Computed values

formula	space group	system	method	remark	result
reduced-density amorphous InGaZnO4 (ρ = 5.24 g cm⁻³)	-	In atom (bonded to 5 O; 3.47 Å from the defect) at interstitial H (charge -1; as a hydroxyl; nearest metals Zn at 2.7 Å, In at 2.7 Å, Ga at 3.0 Å, Ga at 3.1 Å and In at 3.2 Å)	HSE06 on r2SCAN geometries	such values missed their lab check, which had only other elements; a learned potential made the glass; metals trap two of the electrons, and in HSE06 such forms are almost never as stable as charge +1; includes a lasting rearrangement of the glass	quadrupole coupling C_Q of ¹¹⁵In 228 MHz
amorphous WO3 with 4.1 OH/nm² (model of the native oxide on W)	-	reaction O-H* + Ru(tmm)(CO)3 → O-Ru(CO)3(tmm·H)* (Ru(tmm)(CO)3 = tricarbonyl(trimethylenemethane)ruthenium) at a full inhibitor layer of butylphosphonic acid (bound by BuPO3H2 + OH* → PC4H10O3* + H2O; 1.4 per nm²), less one molecule per cell,, at a gas pressure of 10 Pa, in a 1.46 nm² simulation cell	transition-state theory on rev-vdW-DF2//r2SCAN+rVV10	not checked against measurements; from a constrained structure, not a true saddle; one patch of a glass that a learned potential made; the product can fall back, so it assumes a further step that takes 1 s; with estimated vibrations	log10 of the net rate per site in s⁻¹, ignoring competing reactions (150 °C) -2.4; log10 of the net rate per site in s⁻¹, ignoring competing reactions (250 °C) -4.5; log10 of the net rate per site in s⁻¹, ignoring competing reactions (350 °C) -6.0
Si vacancy on the Si-terminated C49-HfSi2(021) surface	-	unreconstructed	PBEsol	not checked against measurements; another, rearranged cut of this plane is lower; this ideal face wouldn't be stable in equilibrium	effective formation energy (against the bulk, stoichiometric crystal at 300 °C) 0.58 eV
gaseous CrO2HEt	-	name: ethylhydridodioxochromium	ωB97M-V//ωB97X-D3(BJ)	not checked against measurements; unsure, as CCSD(T) disagrees; the double hybrid and the other functionals disagree	adiabatic ionization energy (the cation is rearranged) 6.71 eV; vertical electron affinity 0.97 eV; adiabatic electron affinity (the anion is rearranged) 2.85 eV; anion vertical detachment energy (the anion is rearranged) 3.39 eV
ruthenium aluminide	Pm-3m	ledge along [1-10] on the (110)-oriented surface, one-layer step without reconstruction, taken from a (3 3 -1) vicinal with 8.9 Å terraces, most stable PBEsol edge at the centre of the chemical potential window, lowest coordination at Al (CN 7), 0.5 more Al per period along the step than bulk and terraces account for, averaged across Al atoms of CN 10, counting neighbours out to 3.09 Å	PBEsol	-	outward displacement from the bulk site (normal to the vicinal surface) -0.02 Å; mean change in its bond lengths from the bulk -0.6 %
cation–anion codoped Pca2₁ Hf0.5Zr0.5O2 (Nb on 12.5% of cation sites, N on 6.25% of anion sites)	-	stress-free boundary conditions, one quasirandom Hf14Zr14Nb4O60N4 simulation cell, whole-cell polarization switching that swaps polar and spacer layers	r²SCAN	the same calculation in r2SCAN+rVV10 missed its lab check; another path to the same state is lower; real films switch at far lower fields	intrinsic coercive field from the path's steepest slope (forward) 13.0 MV/cm; intrinsic coercive field from the path's steepest slope (backward) 8.4 MV/cm
aqueous conversion of [CeCl(OH)(H2O)6]²⁺ (dodecahedral, singlet) to [CeCl(OH)(H2O)5]²⁺ (capped trigonal prismatic, singlet)	-	H₂O(l) used to balance the equation	PBE0-D3(BJ)/SMD//B3LYP-D4 with no outer waters	not checked against measurements	standard Gibbs energy change at 25 °C 1.5 kJ/mol
gas-phase dissociative electron attachment e⁻ + BCl2(NHtBu) → BCl(NHtBu)⁻ + Cl	-	-	B2GP-PLYP-D3(BJ)//ωB97X-D3(BJ)	not checked against measurements	thermochemical threshold energy at 0 K 4.49 eV
otherwise clean Si(001)-2×1, with one C atom just under the site	-	reaction SiH2Cl* → SiHCl* + H* (decomposition of an adsorbed fragment; the group's H moves to a surface Si atom that is three or more bonds from its site, and its Si atom bonds to a surface Si atom that is two bonds from its site) at the two atoms of one dimer (Si-SiH2Cl and Si-Cl), 2.36 nm² cell	HSE06-D3(BJ)//r2SCAN+rVV10	not checked against measurements; other bonds change too	reaction energy -1.10 eV
N(CH3)3 adsorbed on Mo(110)	-	periodic surface cell of 1.12 square nanometres	rev-vdW-DF2	-	work function (3.6 per nm²) 2.55 eV; mean Bader charge per adsorbate (3.6 per nm²) -0.09 e
C at the asymmetric 31° grain boundary (-5 -3 4)/(-3 2 1) in θ-CuAl2	-	lowest-energy configuration found, 3.63 solute atoms/nm²	r²SCAN	not checked against measurements; the solute changed the boundary's structure; a lower structure may exist	segregation energy from its most stable site in bulk CuAl2 (negative if bound) (mean per solute atom) -0.66 eV
bare β-Si3N4(0001)	-	O atom (bonded to 2 Si of the surface) of adsorbed atomic O, coverage 0.67 per nm²	r2SCAN ΔSCF on r2SCAN+rVV10 geometries	its lab check passed, but had no case like this; the surface is metastable, as it has a lower form; a bond of the surface opens	core-level O 1s binding energy (from the vacuum level of the adsorbate-free surface, calibrated to one measured line) 537.25 eV
gas-phase reaction [Sn(OEt)4]2 → 2 Sn(OEt)4	-	-	PBE0-D3(BJ)	not checked against measurements	dissociation enthalpy at 298 K 138.9 kJ/mol; reaction entropy at 298 K and 1 bar 235 J/(mol K)
initially bare Si(100), with buckled dimers (p(2×2)), then modified (added HF: 1.7 per nm²)	-	recoil ejection of F from the surface, kick along the outward normal to the F atom, which has 1 F-Si bond to the surface and is outermost, 1.18 nm² cell at 0 K, one trajectory after a recoil of 6.825 eV	r2SCAN molecular dynamics	-	force pulling the F back (at 6.76 fs) 3.88 eV/Å; force pulling the F back (at 14.83 fs) 2.98 eV/Å; force pulling the F back (at 23.83 fs) 2.18 eV/Å; force pulling the F back (at 35.83 fs) 1.09 eV/Å; force pulling the F back (at 49.33 fs) 0.55 eV/Å
rearranged form of amorphous SiO2 with F	-	one impact of a neutral 15 eV Ar atom, incident along the normal, aimed at a point 0.1 Å from the highest Si atom, on a line that passes 0.89 Å from F 0.8 Å above the top and 0.10 Å from Si 0.4 Å below the top, slab at 0 K	r2SCAN molecular dynamics	not checked against measurements; one trajectory, not a mean; a learned potential made the glass	exit angle of the reflected Ar (from the normal) 54 degrees; scattering angle of the reflected Ar (from its incident direction) 126 degrees
HZO	P-1	As(O), at the 2i position of the ordered alloy, a site surrounded by 1 Hf, 2 Zr and 1 O atoms at 2.20 Å on average	HSE06	an unsure finite-size correction; the host's gap may be too narrow; not checked against measurements	transition level above valence band (+5/+3) 1.98 eV; transition level below conduction band (+5/+3) 3.47 eV
tetragonal (P42/nmc) phase of ZrO2 doped with Al on 6.25% of cation sites, with 1.56% of the O sites vacant for charge compensation	-	in-plane cell vectors of the polar phase's (001) plane scaled by +1% biaxial strain, own orientation of lowest energy, one special quasi-random Zr30Al2O63 cell	LDA	not checked against measurements; the tetragonal cell is distorted, and is tetragonal only on average	shortest edge of the pseudocubic cell 4.996 Å; middle edge of the pseudocubic cell 5.050 Å; longest edge of the pseudocubic cell 5.242 Å
electron-impact ion-pair formation from gas-phase NbH4 giving NbH3⁺ and H⁻	-	-	ωB97M-V//ωB97X-D3(BJ)	not checked against measurements	thermochemical threshold energy at 0 K 9.98 eV
polar orthorhombic (Pca21) HfO2 with Al on 6.25% of the cation sites, Ce on 3.12% of the cation sites and compensating vacancies on 1.56% of the O sites	-	stress-free, one quasi-random Hf29Al2CeO63 cell	LDA	not checked against measurements	mean optical permittivity 5.18
gas-phase dissociative ionization e⁻ + GaH2Ph → GaH2⁺ + Ph + 2 e⁻	-	-	ωB97M-V//ωB97X-D3(BJ)	not checked against measurements	thermochemical threshold energy at 0 K 10.67 eV
gas-phase reaction Al(CH3)I2 → AlI + CH3I	-	-	PBE0-D3(BJ)	not checked against measurements	reaction enthalpy at 298 K 264.1 kJ/mol; reaction entropy at 298 K and 1 bar 135 J/(mol K)
carbon	Fd-3m	N(i), charge 0, spin 1/2, about C2v symmetry, nucleus: C with 4 C at 1.52 to 1.55 Å, 2.47 Å from the atom with the most spin, mean of 2 alike	DD-PBE0 on HSE06 geometries	-	isotropic ¹³C hyperfine coupling a 10.6 MHz; axial ¹³C hyperfine coupling b (A∥ = a + 2b) 1.13 MHz; net spin on the atom (in its Voronoi cell) 0.003 electrons
a regular Hf-O bond near the interface of HfO2/nitrided SiO2 on Si(001)	-	1.1 Å into the amorphous SiO2 from interface 2, the first interface of SiO2 with HfO2, total charge 0, reaction: Hf-O + H2O → Hf-OH + H-O	HSE06	one path at one site in one model; the end is hardly a minimum; not checked against measurements	reaction energy (final less initial state) 2.17 eV
isolated neutral Cr–Ni atom pair	-	lowest state found, a positive value means Ni is the positive end of the dipole	scalar-relativistic r2SCAN	-	dipole moment (1.2 Å apart) -2.74 D; dipole moment (1.3 Å apart) -2.65 D; dipole moment (1.4 Å apart) -2.38 D; dipole moment (1.5 Å apart) -1.88 D; dipole moment (1.6 Å apart) -1.57 D; dipole moment (1.8 Å apart) -1.31 D